Calculated properties

LiRh2Ge (space group Fm-3m)
functional: DFT-r2SCAN
formation energy: -0.67 eV/atom

ZrNbP(10-13) surface (space group P6$_3$mc, hexagonal)
functional: DFT-r2SCAN
surface formation energy: 1.80 J/m^2

RaCd$_2$As$_2$ (space group P-3m1, trigonal)
functional: DFT-HSE06
calculated smallest direct gap: 0.66 eV
density: 6.92 g/cc

La$_2$CrN$_3$ (space group Immm, orthorhombic)
functional: DFT-r2SCAN
volume per atom: 15.3 Å^3/atom

TlOCl (thallium oxychloride) (space group P4/nmm, tetragonal)
functional: r2SCAN+rVV10
net spin moment: 0.00 Bohr magnetons per atom

Sr$_4$Mn$_4$O$_{11}$ (space group Amm2, orthorhombic)
functional: DFT-r2SCAN
formation energy: -2.62 eV/atom

SrBi$_2$O$_4$ (space group P4/mmm, tetragonal)
functional: r2SCAN+rVV10
net spin moment: 0.00 Bohr magnetons per atom

LiSb (space group P2$_1$/c, monoclinic)
functional: DFT-PBE
density: 4.50 g/cc
energy relative to the most stable decomposition products: 49 meV per atom
cohesive energy of the solid: 2.54 eV/atom
DOS(E$_F$): 0.03 per eV per atom